Calculated properties

We ran PBEsol on the potassium telluride K2Te5 [C2/m] and found that its bulk modulus B is 20 GPa.
When NaSrAlH6 [F-43m] is calculated with HSE06, the bulk modulus B is 36 GPa.
When ZrSnPtS4Se2 [Cm] is calculated with rVV10, the bulk modulus B is 33 GPa.
When ordered Ba0.5Ca0.5ZnSi [P-3m1] is calculated with HSE06, the bulk modulus B is 51 GPa.
When ordered Cs1.5K0.5Pb2O3 [R3] is calculated with PBEsol, the bulk modulus B is 19 GPa.
We ran HSE06 on YZrAl4 intermetallic [F-43m] and found that its bulk modulus B is 101 GPa.
We ran PET-OMat-S+D3(BJ) (machine-learned potential) on MgTiRhGa intermetallic [F-43m] and found that its bulk modulus B is 141 GPa.
We ran HSE06 on NbFePt2 intermetallic [P4/mmm] and found that its bulk modulus B is 218 GPa.
When Pb3CGe2 [I-4m2] is calculated with MACE-MPA-0 (machine-learned potential), the bulk modulus B is 46 GPa.
We ran HSE06 on lithium tetraiodoaluminate [I-4] and found that its bulk modulus B is 4 GPa.
When the lanthanum copper germanide LaCuGe3 [I4mm] is calculated with PET-OMat-S (machine-learned potential), the bulk modulus B is 78 GPa.
We ran PBEsol on the calcium platinum phosphide CaPtP [I41md] and found that its bulk modulus B is 110 GPa.
When TaPd2 intermetallic [I4/mmm] is calculated with N12, the bulk modulus B is 217 GPa.
We ran SevenNet-l3i5 (machine-learned potential) on ScTaO4 [I-4m2] and found that its bulk modulus B is 173 GPa.
When ordered Ba0.5Sr0.5AgSb [P-3m1] is calculated with r2SCAN, the bulk modulus B is 45 GPa.
When Sn3Si5 [P-43m] is calculated with PBEsol, the bulk modulus B is 68 GPa.
We ran GFN1-xTB (tight binding) on IrRh7 intermetallic [Fm-3m] and found that its bulk modulus B is 197 GPa.
When ordered Ta0.5Nb0.5WP2 [P-6m2] is calculated with PET-OMat-S (machine-learned potential), the bulk modulus B is 207 GPa.
We ran LDA on AgAuSn2 [P4/mmm] and found that its bulk modulus B is 92 GPa.
When TaNb2Mo3 intermetallic [Cmmm] is calculated with PET-OMat-S (machine-learned potential), the bulk modulus B is 214 GPa.
We ran SevenNet-l3i5+D3(BJ) (machine-learned potential) on ZnSiN2 [R3m] and found that its bulk modulus B is 197 GPa.
When Zr4Pd4Li3Ag [Imm2] is calculated with PET-OMat-S (machine-learned potential), the bulk modulus B is 89 GPa.
When the calcium nickel tin oxide CaNi2Sn2O7 [I4/mmm] is calculated with rigid-ion Morse (force field) (remark: not the ground state), the bulk modulus B is 159 GPa.
We ran SevenNet-l3i5 (machine-learned potential) on SrAu2Al3 intermetallic [P6/mmm] and found that its bulk modulus B is 71 GPa.